Simulation summary

r²SCAN run on Fe2O9Sr3Zr [P-3m1, no. 164] finished: density of states within about 0.4 eV of the Fermi energy = 0.083 states/eV per atom, spin polarization ratio near the Fermi energy = 70.86 %, largest local magnetic moment (spin contribution) = 3.360 Bohr magnetons
r²SCAN run on Bi3InTe4 [I4/mmm, no. 139], neutral indium vacancy defect (VIn), 40-atom supercell (remark: doubtful) finished: density of states within about 0.4 eV of the Fermi energy = 0.474 states/eV per atom
r2SCAN+SOC run on AuInSb [P3m1] finished: density of states within about 0.4 eV of the Fermi energy = 0.498 states/eV per atom
r²SCAN run on In2OY6 [Fm-3m, no. 225] finished: density of states within about 0.4 eV of the Fermi energy = 0.869 states/eV per atom
optPBE-vdW run on S8Se2TaW4 [P1, no. 1], arsenic dopant on a selenium site (AsSe) (site 2 of 2), 1-in-4 replacement (remark: doubtful: the average over energy may be far from the value at the Fermi level itself, and can even change the other way) finished: density of states within about 0.4 eV of the Fermi energy = 0.325 states/eV per atom
r²SCAN run on Nb5Pd2 [I4/mmm, no. 139], neutral carbon interstitial (C_i), 35-atom supercell finished: density of states within about 0.4 eV of the Fermi energy = 0.818 states/eV per atom
r2SCAN+D3(BJ) run on Mg4Au2Zn [R-3m], neutral Mg vacancy (13-fold site), 28-atom cell finished: density of states within about 0.4 eV of the Fermi energy = 0.314 states/eV per atom
HISS run on AsCu3S4 [I-42m, no. 121], nitrogen dopant on a sulfur site (NS), 1-in-16 replacement finished: density of states within about 0.4 eV of the Fermi energy = 0.236 states/eV per atom